First-principles data

formula; symmetry; theory; field gradient Vzz (Sr) [×10²¹ V/m²]; field gradient's asymmetry (Sr); quadrupole coupling size (Sr) [MHz]; highest NQR line (Sr) [MHz]; field gradient Vzz (Ca) [×10²¹ V/m²]; field gradient's asymmetry (Ca)
orthorhombic SrCaGe; No. 62; r2SCAN; 2.89; 0.56; 21.3; 3.47; 0.81; 0.40